## CoCuIn in P3m1, +1% biaxial strain in the (0001) plane, other dimensions held
PBE results
density of states within about 0.2 eV of the Fermi level: 0.759 states/eV per atom

## ReWO<sub>6</sub> in P4/mmm, +1.5% (001) biaxial strain
PBEsol results
density of states within about 0.2 eV of the Fermi level: 0.174 states/eV per atom

## Al<sub>2</sub>FeCrGe<sub>2</sub> in P-4m2, +2% (100) biaxial strain
PBE results
density of states within about 0.2 eV of the Fermi level: 0.446 states/eV per atom
spin polarisation near the Fermi level: -35.51 %
largest spin moment on one atom: 1.744 μB

## In<sub>2</sub>Li in P-3m1
PBE+D3(BJ) results
remark: doubtful: the k-mesh, or the interpolation on it, may be too coarse
density of states within about 0.2 eV of the Fermi level: 0.296 states/eV per atom
mean Fermi velocity: 9.690 10⁵ m/s